Calculated properties

crystal	symmetry	system	method	remark	result
δ′-niobium nitride	-	along: 0 0 1	r²SCAN	-	peak tensile stress σ_max of the ideal crystal 112 GPa; critical strain at the ideal tensile strength 36 %
Zr2FeH2	I4/mmm	-	r²SCAN	-	ΔE_f -0.37 eV atom⁻¹
NiP	Pbca	-	r²SCAN	-	magnetic moment per atom 0.00 Bohr magnetons per atom
Mn3Ni4Cu2Al3	Immm	-	r²SCAN	-	cell volume per atom 12.3 Å³/atom
SnP2Se6	C2	-	r²SCAN	-	clamped-ion permittivity ε_∞ computed with the r2SCAN functional 7.85
IrCd2	Cmcm	-	r²SCAN	-	magnetic moment per atom 0.00 Bohr magnetons per atom
Fe3La4O12	#2	-	r2SCAN+U	-	calculated E_g^dir 0.49 eV
KSe2Tl	#166	-	r²SCAN	-	density ρ 5.75 g/cm³; signed distance to the hull of all other phases (positive above) 91 meV/atom; cohesion energy 2.71 eV atom⁻¹
Gd3Pt13Pb2	Imm2	-	r²SCAN	-	cell volume per atom 18.4 Å³/atom
C6ILi	#156	-	HSE06	-	calculated E_g^dir 0.19 eV
Na2YCo3O8	R-3m	double counting: following, kelvin: 600	PBEsol+DMFT at 600 K, paramagnetic	-	DMFT spectral gap in the paramagnetic state 0.0 eV; maximum single-axis long-lived local moment of the paramagnetic phase from DMFT 0.6 μ_B; highest DMFT-calculated instantaneous local moment along the quantization axis 1.41 μ_B
N2STi2	#164	-	HSE06	-	calculated band gap 0.29 eV
CaTa2N2	R-3m	-	r²SCAN	-	ΔE_f -1.23 eV atom⁻¹
NaO6Si2Tc	#15	-	r²SCAN	-	cell volume per atom 10.9 Å³/atom
Mn4O8Sr	#87	-	r2SCAN+U	the magnetic order is undecided	maximum local magnetic moment 3.06 μ_B; magnetisation μ_0M 1.17 T; magnitude of the spin polarization at the Fermi level 100 %; energy gain of the FM state over the most stable alternative spin configuration 1 meV per magnetic atom
NiRe2O8	C2/m	-	r2SCAN+U+rVV10	-	calculated E_g^dir 3.95 eV
InPd6Sm	#139	-	r²SCAN	-	ΔE_f -0.68 eV atom⁻¹
ClCo2O5Se	#11	-	r2SCAN+U	-	magnetic moment per atom 0.00 Bohr magnetons per atom
Cl6CsHfNa	#216	-	HSE06	-	calculated E_g^dir 5.40 eV
Rb2Sr(O2)2	Fddd	-	r²SCAN	-	cell volume per atom 21.4 Å³/atom
CrF2O4Re	#1	-	r2SCAN+U	-	shear modulus μ 58.7 GPa; Young's modulus 120 GPa
Ge4LiMn6Sb2	#191	-	r²SCAN	-	cell volume per atom 16.4 Å³/atom
F6RuTl2	#12	-	r²SCAN	-	density ρ 7.07 g/cm³; cohesion energy 3.82 eV atom⁻¹
AgH9KTc	#187	-	r²SCAN	-	calculated band gap 3.13 eV